dried non-crystalline SiO<sub>2</sub> featuring exposed, strained Si sites and free OH groups at an areal density of 1.4 nm⁻², reaction O-H* + AsH3 → O-AsH2* + H2, 1.45 nm² cell / r2SCAN+rVV10 (remark: one patch of a glass that a learned potential made; the slab has a lower form) / H-H distance at the transition state (a bond that the reaction forms): 0.86 Å / As-O distance at the transition state (a bond that the reaction forms): 2.34 Å / O-H distance at the transition state (a bond that the reaction breaks): 1.45 Å / As-H distance at the transition state (a bond that the reaction breaks): 1.99 Å / lower bound on the transition state's imaginary frequency: 1046 cm-1